Calculated properties

We ran PBEsol on rescaled r²SCAN geometries on an added oxygen atom in amorphous Ti35Si22N43 (in one cell, at the highest saddle of the easiest endless path, with nearby atoms Si 1.83, Ti 1.94, Ti 2.04, Ti 2.13 Å away, without zero-point energy) (remark: not checked against measurements; for H in metallic glasses such barriers are mostly above the measured ones; a learned potential made the glass) and found that its permeation activation energy (per atom, referenced to gas-phase triplet O2) is -1.78 eV and its activation barrier for diffusion is 2.00 eV.
When wurtzite AlN co-doped with Zn (8.33% of cation sites) and Si (8.33% of cation sites) ((0001) film, equibiaxial strain +2%, one SQS realization, cell contents Al40Zn4Si4N48) is calculated with r²SCAN+rVV10, the theoretical density is 3.444 g/cm^3, the effective IR-active phonon frequency for E ⊥ c is 622 1/cm and the effective polar phonon frequency (∥ c) is 584 1/cm.
We ran DFT (PBEsol) on perovskite SrTiO3 with 1 Y_Ti and 1 Ta_Ti substitutions in 8 formula units (minimum-energy configuration among those sampled, fully optimized, P1 symmetry, a ≤ b ≤ c in pseudocubic notation, monodomain, clamped-cell response at 0 K) (remark: the same calculation in r2SCAN+rVV10 missed its lab check; the cell is polar, so this may be a frozen ferroelectric's response; omits the quantum motion that keeps real SrTiO3 non-polar) and found that its lowest principal value of the static dielectric constant κ is 38.2, its median eigenvalue of the static permittivity tensor εs is 68.4 and its maximum principal static relative permittivity is 69.4.
When the gas-phase dissociative electron attachment e⁻ + SiCl2(OMe) → SiCl(OMe)⁻ + Cl is calculated with ωB97M-V//ωB97X-D3(BJ) (remark: not checked against measurements), the Eth (thermochemical, 0 K) is 2.23 eV.
We ran harmonic transition-state theory on RPBE//rev-vdW-DF2 on the reaction SiH3N(C(CH3)(NCH3))(CH3)* → Me-amd* + SiH3* on Sc/Si-terminated ScSi(010) (axes c < a < b) (Me-amd: N,N'-dimethylacetamidinate) (remark: it probably has a faster way to split) and found that its log₁₀ of the forward rate constant kf (s⁻¹) at 200 °C is 12.6, its log₁₀ of the forward rate constant kf (s⁻¹) at 300 °C is 12.8, its log₁₀ of the forward rate constant kf (s⁻¹) at 400 °C is 12.9 and its base-10 logarithm of the reactive sticking coefficient at 300 °C is -0.2.
We ran transition-state theory on optB88-vdW//r²SCAN+rVV10 on the reaction [C4H9S]* + Hf(NMe2)4 → NMe2* + [C4H9S]Hf(NMe2)3 (Hf(NMe2)4 = tetrakis(dimethylamido)hafnium) at a full inhibitor layer of butanethiol (bound by BuSH + OH* → C4H9S* + H2O; 5.2 per nm²), less one molecule per cell, on amorphous InGaZnO4 film surface with an areal OH density of 6.9/nm² (at a gas pressure of 10 Pa, in a 1.16 nm² simulation cell) (remark: not checked against measurements; from a constrained structure, not a true saddle; one patch of a glass that a learned potential made; the slab has a lower form; with estimated vibrations) and found that its base-10 logarithm of the per-site net rate in s⁻¹ at 150 °C, assuming no competing reactions is -15.1, its base-10 logarithm of the per-site net rate in s⁻¹ at 250 °C, assuming no competing reactions is -13.2 and its base-10 logarithm of the per-site net rate in s⁻¹ at 350 °C, assuming no competing reactions is -11.9.
When the etch step (*Ge)2(*SiH)GeH + Cl2(g) → (*Ge)2GeHCl + *SiHCl (Cl2 breaking the Ge-Si dimer bond) on H-terminated Si0.5Ge0.5(100)-(2×1) surface with one H per dimer atom (in-plane supercell area: 1.22 nm2) is calculated with RPBE//r²SCAN+rVV10 (remark: not checked against measurements; one random arrangement of the alloy), the energy of adsorption before the reaction step (negative if bound) is 0.10 eV and the energy of reaction, separated reactants to product is -2.41 eV.
We ran r²SCAN+rVV10//rev-vdW-DF2 on CH3O adsorbed on Si-terminated NiSi2(111) (remark: the same calculation in rev-vdW-DF2 missed its lab check) and found that its reaction energy to form it from the gases CH4, H2O and H2 is -0.17 eV.